Calculated properties

PtTl2F6 (P-3m1)
functional: PBEsol
lowest zone-center optical phonon frequency (negative if imaginary): 34.51 cm-1

PbPd$_{6}$Bi (Cmmm, no. 65), Cmmm-ordered
functional: PBEsol
V/N: 16.6 Å³/atom

CdZn (Pm$\bar{3}$m, no. 221)
functional: r2SCAN
remark: doubtful
avg. Fermi velocity v$_{F}$: 13.56 10⁵ m/s

NbAu (P4/mmm), +2% biaxial strain in the (001) plane
functional: r2SCAN
density of states within about 0.2 eV of the Fermi energy: 0.695 states/eV per atom
avg. Fermi velocity v$_{F}$: 5.749 10⁵ m/s
energy relative to the unstrained structure: 9.332 meV per atom
⟨σ$_{∥}$⟩ (tension positive): 4.541 GPa

chalcopyrite-type CuPN$_{2}$
functional: r2SCAN
V/N: 9.5 Å³/atom

HfNbZr$_{2}$Ti$_{4}$As$_{4}$ (Amm2, no. 38)
functional: rMS-RPBEl
remark: doubtful: it includes the strain energy of another functional's geometry
enthalpy of formation: -0.93 eV/atom

SnZnSe2 (P3m1)
functional: B1WC
calculated E$_{gap}$: 0.95 eV

C6H12Cl2HgN4Se3 (P-1)
functional: rVV10
remark: doubtful: it relaxed to a cell whose proportions differ from the given one's by over 8%
electron effective mass m*: 1.13 m_0

CsTaI$_{6}$ (C2/m, no. 12)
functional: DD-RSH-CAM
calculated minimum direct band gap: 2.589 eV

PdFeCl$_{4}$ (I$\bar{4}$, no. 82), AFM ↑↑↓↓
functional: rMS-RPBEl
largest local spin magnetic moment μ$_{spin}$: 3.491 μ_B
energy referenced to the calculation started from parallel spins: 4.111 meV per Fe atom

BaLi$_{4}$As$_{2}$ (R$\bar{3}$m, no. 166)
functional: PET-OMat-S (machine-learned potential)
C$_{44}$: 23.21 GPa
ν$_{H}$: 0.172
longitudinal wave speed c$_{L}$ in a polycrystal: 4.490 km s⁻¹
transverse wave speed c$_{T}$ in a polycrystalline solid: 2.825 km s⁻¹
θ$_{D}$ from elastic constants: 336.0 K

MnCoPd2Ni2 (P2/m), -1.5% uniaxial strain along [010]
functional: HISS
remark: doubtful: the cell isn't fully relaxed
magnetization M: 1.42 Bohr magnetons per atom